Y$_{3}$CSb in #63 was studied in r²SCAN, where its magnetic moment per atom equals 0.14 μB/atom.